HfSi2 (hafnium disilicide) [Cmcm], cleavage fracture on (110) planes, C49 structure, axes c < a < b, cut between atomic planes 0.70 Å apart, with Si outermost on both sides by r2SCAN (remark: r2SCAN probably overstates the clean faces' magnetism) → traction (at a rigid opening of 1.4 Å) 16.2 GPa, traction (at a rigid opening of 1.9 Å) 9.47 GPa, traction (at a rigid opening of 2.6 Å) 3.22 GPa, traction (at a rigid opening of 3.6 Å) 0.90 GPa
first intermediate in the aqueous oxidation of the Si-H bond of Si(CH3)3-H (a cluster model of hydrogen-rich SiC or SiCO) by HO2⁻, 3 further explicit waters, etchant at 1 mol/L, multistep oxidation; at this point: adduct by ωB97M-V/SMD//B3LYP-D4 → Si-H Wiberg bond order (bond to the leaving group) 0.59, intrinsic atomic orbital charge on the central Si 1.30 e, intrinsic atomic orbital charge on the leaving H -0.38 e, Si-O Wiberg bond order (new bond) 0.41
reaction Ru(acac)2(CO)2* → Ru(acac)(CO)2* + acac* on Ru(10-11), acac: acetylacetonate by rev-vdW-DF2 → Ru-O distance in the transition state (breaking bond) 2.54 Å, magnitude of the transition state's imaginary frequency (rigid slab) 57 cm-1, net Bader charge on the adsorbate in the transition state -1.86 e, zero-point correction to the forward barrier 0.01 eV
reconstructed OH-terminated amorphous InGaZnO4, recoil ejection of Zn from the surface, individual trajectory of zinc recoiling perpendicularly outward from 1.66 Å below the slab's highest atom, initial kinetic energy 14.99 eV, 4 Zn–O bonds to the surface, 0 K, 1.16 nm² cell by r²SCAN molecular dynamics (remark: a learned potential made the glass) → gain in potential energy (at 70.69 fs) 8.06 eV, gain in potential energy (at 90.19 fs) 9.31 eV, gain in potential energy (at 111.19 fs) 9.25 eV, gain in potential energy (at 154.89 fs) 8.59 eV